Calculated properties

[LDA on PBEsol geometries] cubic copper in Fm-3m, random distribution of Nb on the Cu sublattice, 5.8 per 100 lattice sites: density of states at the Fermi level = 0.41 states/(eV atom)
[PBEsol on rescaled r2SCAN geometries] tetragonal tantalum phosphide in I41md, freestanding 0.57-nm-thick (001)-oriented thin film, 4 atomic layers, unlike faces with the top one Ta-terminated, with 9 F atoms/nm² adsorbed in an ordered layer on the top face: DOS at E_F per conductor atom = 0.555 states/(eV atom)
[r2SCAN on PBEsol geometries] Ir in Fm-3m, randomly placed W atoms on Ir sites, 2.9 per 100 lattice sites: density of states at the Fermi level = 0.83 states/(eV atom)
[r2SCAN on PBEsol geometries] Al3Sc in Pm-3m, randomly placed Ag atoms on Al sites, 5.8 per 100 lattice sites, or 8% of the Al sites: density of states at the Fermi level = 0.30 states/(eV atom)
[DFT-PBEsol] orthorhombic nickel monosilicide in Pnma, random distribution of Ag on the Ni sublattice, 12.0 per 100 lattice sites, or 24% of the Ni sites: density of states at the Fermi level = 0.35 states/(eV atom)
[RPBE on rescaled r2SCAN geometries] cubic osmium monosilicide in Pm-3m, freestanding 2.91-nm-thick (110)-oriented thin film, 14 atomic layers: density of states at the Fermi level = 0.282 states/(eV atom)
[r2SCAN on PBEsol geometries] cubic molybdenum in Im-3m, random distribution of Zn on the Mo sublattice, 12.0 per 100 lattice sites: density of states at the Fermi level = 0.56 states/(eV atom)
[r2SCAN on PBEsol geometries] TiSi2 in Fddd, randomly placed Ru atoms on Ti sites, 11.9 per 100 lattice sites, or 36% of the Ti sites: density of states at the Fermi level = 0.31 states/(eV atom)
[LDA on PBEsol geometries] cubic ruthenium aluminide in Pm-3m, random distribution of Ge on the Al sublattice, 6.1 per 100 lattice sites, or 12% of the Al sites: density of states at the Fermi level = 0.74 states/(eV atom)
[DFT (r2SCAN)] cubic cobalt monosilicide in P213, freestanding 0.76-nm-thick (111)-oriented thin film, 12 atomic layers, unlike faces with the top one Co-terminated and cut 0.71 Å above the next Si layer, with 3 F atoms/nm² adsorbed in an ordered layer on the top face (remark: magnetic here, unlike the bulk, perhaps spuriously; functionals differ widely on its moments): DOS at E_F per conductor atom = 0.265 states/(eV atom)
[LDA on PBEsol geometries] hexagonal Al3 Zr4 in P6/mmm, Al lattice sites left vacant at random, 6.2 per 100 lattice sites, or 14% of the Al sites: density of states at the Fermi level = 0.69 states/(eV atom)
[DFT (r2SCAN)] hexagonal Al3 Ir1 in P63/mmc, suspended 0.45 nm diameter [0001]-oriented nanowire, 8 atoms per repeat, as Al6Ir2 (remark: partly reconstructed from the ideal cut; magnetic here, unlike the bulk, perhaps spuriously; another spin state competes): density of states at the Fermi level = 0.519 states/(eV atom)
[DFT (r2SCAN)] hexagonal vanadium disilicide in P6222, freestanding 0.74-nm-thick (10-11)-oriented thin film, 16 atomic layers, both faces Si-terminated and cut 0.60 Å above the next Si layer (remark: magnetic here, unlike the bulk, perhaps spuriously; functionals differ widely on its moments): density of states at the Fermi level = 0.488 states/(eV atom)
[PBEsol + non-self-consistent spin-orbit coupling on rescaled r2SCAN geometries] orthorhombic zirconium disilicide in Cmcm, suspended 1.56 nm diameter [001]-oriented nanowire, 42 atoms per repeat, as Zr14Si28 (remark: partly reconstructed from the ideal cut): density of states at the Fermi level = 0.556 states/(eV atom)
[DFT-PBEsol] orthorhombic dicobalt silicide in Pnma, Si lattice sites left vacant at random, 12.0 per 100 lattice sites, or 36% of the Si sites, begun with parallel moments (remark: any ferromagnetism of this host is weak, and may not be real; the lattice partly rebuilt itself on relaxing; a cell changed shape, which a film might not allow; not fully relaxed): density of states at the Fermi level = 1.0 states/(eV atom)
[LDA on PBEsol geometries] cubic nickel disilicide in Fm-3m, random distribution of W on the Ni sublattice, 5.8 per 100 lattice sites, or 17% of the Ni sites: density of states at the Fermi level = 0.24 states/(eV atom)
[RPBE on rescaled r2SCAN geometries] cubic titanium nitride in Fm-3m, suspended 1.6 nm diameter [100]-oriented nanowire, 90 atoms per repeat, as Ti45N45: density of states at the Fermi level = 0.517 states/(eV atom)
[LDA on PBEsol geometries] Ta in Im-3m, randomly placed Pd atoms on Ta sites, 3.0 per 100 lattice sites: density of states at the Fermi level = 1.1 states/(eV atom)
[RPBE on rescaled r2SCAN geometries] orthorhombic dinickel silicide in Pnma, suspended 1.05 nm diameter [010]-oriented nanowire, 30 atoms per repeat, as Ni20Si10 (remark: functionals differ widely on its moments; its moments gain little, and may vanish with more k-points): density of states at the Fermi level = 0.719 states/(eV atom)
[DFT (r2SCAN)] tetragonal titanium trialuminide in I4/mmm, suspended 0.43 nm diameter [001]-oriented nanowire, D022 structure, 8 atoms per repeat, as Al6Ti2 (remark: partly reconstructed from the ideal cut; magnetic here, unlike the bulk, perhaps spuriously; another spin state competes): density of states at the Fermi level = 0.392 states/(eV atom)
[r2SCAN on PBEsol geometries] hexagonal ruthenium in P63/mmc, random distribution of Sn on the Ru sublattice, 6.2 per 100 lattice sites: density of states at the Fermi level = 0.79 states/(eV atom)
[DFT-PBEsol] amorphous Zr3Al, melt-quenched (remark: a learned potential made the glass): density of states at the Fermi level = 1.0 states/(eV atom), energy above the Pm-3m crystal = 0.187 eV/atom
[LDA on PBEsol geometries] cubic trinickel aluminide in Pm-3m, O atoms randomly occupying interstitial sites, 2.9 per 100 lattice sites, begun with parallel moments (remark: any ferromagnetism of this host is weak, and may not be real): density of states at the Fermi level = 1.1 states/(eV atom)
[PBEsol on rescaled r2SCAN geometries] cubic hafnium nitride in Fm-3m, freestanding 2.99-nm-thick (111)-oriented thin film, 23 atomic layers, both faces Hf-terminated (remark: a slightly lower magnetic state may exist): density of states at the Fermi level = 0.431 states/(eV atom)